Computed values

DFT-r2SCAN predicts that YNi3AuB (P6/mmm) has a stiffness matrix element C$_{11}$ of 266 GPa, a stiffness matrix element C$_{12}$ of 124 GPa, a stiffness matrix element C$_{13}$ of 96.3 GPa, a stiffness matrix element C$_{33}$ of 305 GPa and a stiffness matrix element C$_{44}$ of 41.0 GPa. DFT-r2SCAN predicts that ScMg$_{2}$Zn$_{3}$ (P$\bar{3}$m1, #164) has a DOS at the Fermi level of 0.33 per eV per atom. r2SCAN+U gives KMo5O13 (P21) an electric field gradient (EFG) V$_{zz}$ at potassium nuclei of -3.23 ×10²¹ V/m², an electric field gradient asymmetry η at the potassium nucleus of 0.39, a magnitude of C$_{Q}$(K) of 4.72 MHz and a highest nuclear quadrupole resonance frequency of potassium of 2.42 MHz. DFT-r2SCAN predicts that Ba2MgAu3In4 (P-4m2) has an E$_{f}$ of -0.59 eV per atom. DFT-r2SCAN predicts that Cu$_{3}$Ag (P2$_{1}$/m, #11) has a mean Bader basin volume V$_{Bader}$ of Cu of 12.1 Å3 and a mean Bader basin volume V$_{Bader}$ of Ag of 15.6 Å3. DFT-r2SCAN gives TaSeO$_{5}$ (P1, #1) a calculated direct gap E$_{g}$^dir of 3.84 eV and a calculated E$_{gap}$ with SO coupling of 3.60 eV. r2SCAN+rVV10 predicts that C$_{7}$H$_{8}$N$_{4}$S (P2$_{1}$, #4) has an E$_{f}$ of -0.03 eV per atom. GW (G₀W₀@HSE06) predicts that CsMn(CN)$_{3}$ (Fm$\bar{3}$m, #225) has a calculated direct gap E$_{g}$^dir of 1.67 eV, a calculated E$_{gap}$ with SO coupling of 1.32 eV, an energy separation between the spin-up and spin-down valence band maxima of 0.64 eV, an energy separation between the spin-up and spin-down conduction band minima of 1.21 eV, a QP renormalization factor Z$_{VBM}$ of 0.71 and a Z(CBM) of 0.71. DFT-r2SCAN predicts that YAlTeO6 (P-31c) has a bulk-to-shear modulus ratio of 1.92, a longitudinal acoustic velocity of 7.28 km s⁻¹, a speed of sound (transverse waves) of 4.04 km s⁻¹, a mean sound velocity v$_{m}$ of 4.50 km s⁻¹, a Debye temp. of 587 K and a κ$_{ph}$,min of 1.6 W/(m·K). DFT-r2SCAN gives ZnInGa3 (I4mm) a bulk elastic modulus of 57 GPa. r2SCAN+rVV10 shifted to the HSE06 gap predicts that InOBr (Pmmn) has a direct absorption onset at α = 1 μm⁻¹ of 3.57 eV, a calculated onset energy in excess of the band gap E$_{g}$ of 0.25 eV, a direct absorption onset at α = 10 μm⁻¹ of 4.53 eV, an α$_{dir}$(589 nm) of 0.00 per μm and an ideal solar cell efficiency η (thickness L = 0.5 μm, direct absorption) of 0.9 %. DFT-r2SCAN predicts that VFeRh$_{2}$ (P4/mmm, #123) has a rigidity modulus of 102 GPa, an E-modulus of 265 GPa, a Poisson ratio of 0.29, a ρ$_{calc}$ of 9.75 g/cm^3, a bulk modulus of 214 GPa and a universal anisotropy index (5G_V/G$_{R}$ + K$_{V}$/K$_{R}$ − 6) of 0.82. DFT-r2SCAN predicts that Zr$_{3}$Mn$_{8}$Si (Cm, #8) has an electric field gradient (EFG) V$_{zz}$ at silicon nuclei of -2.16 ×10²¹ V/m² and an electric field gradient asymmetry η at the silicon nucleus of 0.80. r2SCAN+rVV10 gives IrSI (Pmmn, #59) a m*$_{e}$ (∥ layers) of 0.27 m₀, a m$_{e}$* (DOS) of 3.1 m₀, an effective conduction band density of states (300 K) of 1.4e+20 cm^-3, an energy separation between the two lowest conduction bands of 0.00 eV, a hole effective mass of 0.23 m₀ and an intralayer hole effective mass of 0.17 m₀. r2SCAN+U predicts that CrSnIrO$_{6}$ (P4$_{2}$nm, #102) has a m$_{e}$* (DOS) of 1.8 m₀, an effective conduction band density of states (300 K) of 6.2e+19 cm^-3, a spacing of the two lowest conduction bands in the spin channel of the CBM of 0.00 eV, a separation between E$_{c}$↑ and E$_{c}$↓ of 2.37 eV, a hole effective mass of 2.6 m₀ and a m$_{h}$* (DOS) of 5.2 m₀. DFT-r2SCAN gives LaAu6In2 (Immm) a lightness in the CIE L*a*b* color space of 84, an a* coordinate in CIELAB color space of 0.00, a b* (CIELAB color) of 3 and a C* of 3.